Computed values

DFT (PBEsol) run on Ga3N2As (space group P6_3mc, no. 186), Mg atom occupying a Ga lattice site (MgGa) (next to 4 N), 1/24 substitution finished: computed gap between filled and empty levels = 0.000 eV
DFT (PBEsol) run on Ga2Te5 (space group I4/m, no. 87), Cu atom occupying a Te lattice site (CuTe) (4-fold site), 1/20 substitution finished: computed gap between filled and empty levels = 0.000 eV
hybrid DFT (HSE06) run on černýite (Cu2CdSnS4), vanadium atom occupying a Cd lattice site, 1/4 substitution finished: computed gap between filled and empty levels = 0.000 eV
hybrid DFT (HSE06) run on GeS2 (space group Pc), Mo substituting for Ge (site 5 of 6), 1 in 12 finished: computed gap between filled and empty levels = 1.449 eV
hybrid DFT (HSE06) run on La2Zr2O7 (space group Fd-3m, no. 227), Au atom occupying a Zr lattice site (AuZr), 1/8 substitution finished: computed gap between filled and empty levels = 1.677 eV, net spin moment of the cell = 1 μB, largest spin moment on one atom = 0.374 μB
r2SCAN+rVV10 run on Pb2Sn8Se5Te5 (space group P1) finished: computed gap between filled and empty levels = 0.084 eV
N12 run on MoPO4 (space group Cmcm, no. 63), vanadium atom occupying a Mo lattice site, 1/8 substitution (remark: not the ground state; doubtful: the moment doesn't fit the electron count, so bands are partly filled on this k-mesh) finished: computed gap between filled and empty levels = 0.000 eV
DFT-LDA run on In2Al3P2As3 (space group Cm, no. 8), neutral antisite Al on the P sublattice (AlP) (next to 4 Al), 30-atom supercell finished: computed gap between filled and empty levels = 0.000 eV
DFT (PBEsol) run on In5Al2As7 (space group I-4m2, no. 119) finished: computed gap between filled and empty levels = 0.149 eV
DFT (PBEsol) run on InAlPSb (space group Pmm2, no. 25), Cd atom occupying an In lattice site (CdIn) (site 3 of 3), 1/6 substitution finished: computed gap between filled and empty levels = 0.000 eV
DFT-LDA run on InGa2P2Sb (space group Cm, no. 8), neutral P vacancy defect (VP) (next to 2 Ga and 2 In), 36-atom supercell finished: computed gap between filled and empty levels = 0.000 eV
HSE12 run on In4NAs3 (space group P2_1, no. 4) finished: computed gap between filled and empty levels = 0.040 eV
r2SCAN+rVV10 run on SrCaGe (space group P31m, no. 157), Na atom occupying a Sr lattice site (NaSr), 1/9 substitution finished: computed gap between filled and empty levels = 0.000 eV
hybrid DFT (HSE06) run on Ag2CdSnSe4 (space group Pm, no. 6), Cl atom occupying a Se lattice site (ClSe) (site 1 of 4), 25% Cl doping finished: computed gap between filled and empty levels = 0.000 eV
vdW-DF run on InGa7Sb8 (space group Cm), Bi substituting for Sb (site 8 of 8), 1 in 24 finished: computed gap between filled and empty levels = 0.000 eV
DFT (PBEsol) run on Y2MnSnO6 (space group R3, no. 146), neutral interstitial H (H_{i}), 40-atom supercell finished: computed gap between filled and empty levels = 0.019 eV